First-principles data

compound	system	method	remark	bulk-based electron affinity of the surface with the higher vacuum level [eV]
free-standing (010) slab of monoclinic (P21/c) Hf0.5Zr0.5O2 with 6 cation layers	27 Å² surface cell with 1 × (3 O replaced with 2 N) on top and the same number on the bottom, alternating planes of Hf and Zr	HSE06 on r2SCAN+rVV10 geometries	not checked against measurements; the k-mesh can miss a band edge	1.47